Computed values

hydroxylated anatase TiO2(001) at a terminal OH coverage of 4.7 nm⁻², surface Ti atom (bonded to 6 O; 1.5 Å below the adsorbate-free surface's top heavy atom) beside intact adsorbed Hf(OMe)4, adsorbate coverage of 0.78 per nm² / r²SCAN+rVV10 (remark: the real surface's full reconstruction is left out) / minimum Ti–O bond length 1.80 Å / length of the longest titanium–oxygen bond 2.11 Å